Relaxed structures from a DFT study of the aqueous half-reaction [Ni(NH3)6]³⁺ + e⁻ ⇌ [Ni(NH3)6]²⁺

They can include metastable forms and fragments. Learned potentials proposed many of the starting structures.

A dissolved species (18 H, 6 N and 1 Ni atoms, charge +3, doublet), relaxed in B3LYP-D4 in a continuum of water:
25
pbc="F F F"
Ni 0.002 0.003 0.006
N -0.869 1.181 1.306
H -0.582 0.946 2.261
H -0.634 2.166 1.149
H -1.891 1.102 1.278
N -0.66 -1.72 1.155
H 0.098 -2.154 1.688
H -1.397 -1.488 1.827
H -1.04 -2.446 0.542
N 0.633 1.675 -1.233
H 0.468 1.484 -2.225
H 0.127 2.538 -1.014
H 1.63 1.886 -1.136
N -1.649 -0.056 -1.054
H -2.085 0.87 -1.103
H -2.34 -0.699 -0.654
H -1.479 -0.353 -2.02
N 0.891 -1.25 -1.211
H 1.482 -1.907 -0.691
H 0.223 -1.815 -1.745
H 1.492 -0.768 -1.887
N 1.656 0.172 1.04
H 1.639 -0.407 1.886
H 1.803 1.142 1.335
H 2.482 -0.101 0.499

A dissolved species (18 H, 6 N and 1 Ni atoms, charge +3, doublet), relaxed in B3LYP-D4 in a continuum of water:
25
pbc="F F F"
Ni -0.003 0.004 0.006
N -0.771 1.3 1.259
H -0.057 1.948 1.606
H -1.497 1.873 0.817
H -1.195 0.845 2.074
N -0.704 -1.7 1.163
H -1.313 -1.441 1.943
H -1.238 -2.35 0.579
H 0.071 -2.237 1.562
N 0.718 1.646 -1.223
H 0.385 1.565 -2.188
H 0.418 2.564 -0.885
H 1.74 1.668 -1.269
N -1.704 -0.032 -0.968
H -2.495 -0.084 -0.318
H -1.781 -0.842 -1.591
H -1.835 0.807 -1.542
N 0.818 -1.216 -1.295
H 1.82 -1.028 -1.402
H 0.72 -2.198 -1.018
H 0.401 -1.117 -2.226
N 1.64 0.007 1.07
H 1.425 -0.03 2.072
H 2.2 0.85 0.907
H 2.238 -0.801 0.869

A dissolved species (18 H, 6 N and 1 Ni atoms, charge +3, doublet), relaxed in B3LYP-D4 in a continuum of water:
25
pbc="F F F"
Ni -0.002 -0.006 0.006
N 1.823 0.685 0.972
H 2.407 -0.087 1.305
H 1.641 1.287 1.779
H 2.4 1.229 0.324
N -1.805 -0.637 -1.038
H -2.64 -0.159 -0.689
H -1.746 -0.428 -2.039
H -1.984 -1.641 -0.958
N 0.165 -1.797 0.782
H 0.45 -2.498 0.091
H -0.731 -2.111 1.17
H 0.852 -1.822 1.543
N -0.272 1.767 -0.787
H -0.197 1.744 -1.809
H 0.41 2.451 -0.445
H -1.206 2.132 -0.571
N 1.108 -0.559 -1.512
H 1.49 0.241 -2.027
H 1.91 -1.114 -1.195
H 0.586 -1.133 -2.181
N -1.021 0.536 1.588
H -2.002 0.243 1.534
H -0.625 0.126 2.44
H -1.012 1.553 1.72

A dissolved species (18 H, 6 N and 1 Ni atoms, charge +3, doublet), relaxed in B3LYP-D4 in a continuum of water:
25
pbc="F F F"
Ni 0 -0.003 -0.003
N -0.714 1.108 -1.448
H -0.932 2.063 -1.149
H -0.043 1.18 -2.22
H -1.577 0.709 -1.832
N 0.736 -1.117 1.43
H 1.077 -2.023 1.095
H 1.527 -0.653 1.889
H 0.034 -1.306 2.153
N -0.146 1.507 1.239
H 0.034 1.24 2.212
H -1.087 1.914 1.211
H 0.516 2.254 1.003
N 0.124 -1.519 -1.239
H -0.221 -1.297 -2.178
H -0.421 -2.318 -0.902
H 1.094 -1.834 -1.343
N -2.01 -0.623 0.568
H -2.731 -0.278 -0.07
H -2.261 -0.286 1.502
H -2.103 -1.642 0.592
N 2.009 0.64 -0.552
H 2.364 0.158 -1.383
H 2.035 1.642 -0.765
H 2.694 0.483 0.192

A dissolved species (18 H, 6 N and 1 Ni atoms, charge +3, quartet), relaxed in B3LYP-D4 in a continuum of water:
25
pbc="F F F"
Ni 0.014 0.003 0.001
N 0.368 -1.011 -1.825
H 0.077 -1.991 -1.776
H -0.145 -0.577 -2.599
H 1.363 -0.997 -2.068
N -1.565 1.177 -0.783
H -2.381 1.151 -0.164
H -1.29 2.159 -0.886
H -1.866 0.84 -1.702
N -0.24 1.012 1.844
H -0.67 0.397 2.542
H 0.663 1.318 2.219
H -0.835 1.84 1.757
N -1.462 -1.452 0.433
H -1.046 -2.375 0.591
H -1.999 -1.203 1.27
H -2.126 -1.543 -0.342
N 1.42 1.447 -0.624
H 2.361 1.047 -0.68
H 1.184 1.805 -1.556
H 1.457 2.25 0.011
N 1.487 -1.17 0.952
H 2.311 -0.61 1.191
H 1.126 -1.568 1.825
H 1.797 -1.95 0.366

A dissolved species (18 H, 6 N and 1 Ni atoms, charge +3, quartet), relaxed in B3LYP-D4 in a continuum of water:
25
pbc="F F F"
Ni -0.004 0.013 -0.013
N -1.972 0.614 -0.483
H -2.417 -0.019 -1.153
H -1.987 1.557 -0.885
H -2.558 0.632 0.358
N -0.748 -1.577 1.173
H -0.222 -2.437 0.992
H -1.733 -1.772 0.975
H -0.665 -1.369 2.172
N -0.012 -1.312 -1.665
H 0.904 -1.751 -1.799
H -0.698 -2.063 -1.54
H -0.25 -0.82 -2.531
N 0.867 1.466 -1.271
H 1.237 2.26 -0.74
H 1.645 1.064 -1.804
H 0.188 1.828 -1.947
N 1.91 -0.596 0.664
H 1.912 -0.719 1.681
H 2.632 0.094 0.437
H 2.189 -1.489 0.245
N -0.046 1.413 1.574
H -0.583 1.056 2.371
H -0.483 2.29 1.276
H 0.894 1.636 1.912

A dissolved species (18 H, 6 N and 1 Ni atoms, charge +3, quartet), relaxed in B3LYP-D4 in a continuum of water:
25
pbc="F F F"
Ni 0.009 0.014 -0.002
N 0.63 1.048 -1.733
H 1.046 0.406 -2.415
H -0.148 1.526 -2.197
H 1.337 1.753 -1.506
N 0.213 1.772 1.148
H 0.107 2.61 0.568
H 1.125 1.827 1.61
H -0.503 1.814 1.88
N 2.023 -0.529 0.368
H 2.306 -0.239 1.309
H 2.674 -0.096 -0.293
H 2.152 -1.544 0.311
N -0.379 -1.743 -1.117
H 0.4 -2.407 -1.068
H -1.213 -2.221 -0.765
H -0.543 -1.528 -2.105
N -0.481 -1.093 1.734
H -0.113 -2.047 1.675
H -1.494 -1.162 1.869
H -0.084 -0.663 2.576
N -2 0.556 -0.404
H -2.171 1.552 -0.236
H -2.235 0.367 -1.383
H -2.658 0.027 0.176

A dissolved species with 12 outer waters (42 H, 6 N, 1 Ni and 12 O atoms, charge +3, doublet), relaxed in B3LYP-D4 in a continuum of water:
61
pbc="F F F"
Ni -0.46 -0.806 0.28
N -1.039 0.467 1.647
H -1.572 -0.008 2.389
H -0.256 0.96 2.081
H -1.657 1.175 1.223
N -0.706 -2.45 1.709
H 0.148 -2.654 2.23
H -1.436 -2.225 2.393
H -0.979 -3.318 1.243
N -0.281 0.845 -1.135
H -1.157 1.039 -1.62
H -0.01 1.712 -0.67
H 0.418 0.664 -1.854
N -2.328 -1.056 -0.275
H -2.937 -0.306 0.061
H -2.71 -1.94 0.069
H -2.386 -1.059 -1.306
N 0.133 -2.1 -1.055
H 0.638 -2.872 -0.587
H -0.633 -2.496 -1.602
H 0.799 -1.659 -1.704
N 1.414 -0.539 0.77
H 1.702 -1.135 1.556
H 1.592 0.45 1.009
H 2.026 -0.761 -0.019
O -0.45 3.783 0.537
H -0.359 4.41 -0.196
H -1.311 3.326 0.381
O 1.9 -4.003 0.305
H 1.608 -4.9 0.526
H 2.115 -3.586 1.169
O 2.517 -2.604 2.665
H 2.218 -2.971 3.512
H 3.475 -2.49 2.769
O 3.129 1.665 -1.316
H 3.084 2.429 -1.91
H 2.657 1.947 -0.493
O 2.321 -0.658 -2.489
H 3.11 -1.121 -2.808
H 2.647 0.188 -2.085
O 1.851 2.327 1.025
H 2.418 2.803 1.673
H 1.044 2.879 0.898
O 0.24 -0.549 -4.321
H 1.024 -0.543 -3.722
H 0.327 0.251 -4.861
O -2.246 -0.795 -3.2
H -1.343 -0.702 -3.599
H -2.753 -1.338 -3.821
O -3.403 1.552 -2.342
H -3.016 0.729 -2.728
H -3.262 2.239 -3.01
O 3.543 3.575 2.832
H 3.868 4.433 2.515
H 3.127 3.776 3.686
O -2.794 2.354 0.209
H -3.595 2.748 0.585
H -3.034 2.077 -0.711
O -2.711 -1.088 3.558
H -2.602 -1.039 4.521
H -3.669 -1.032 3.416
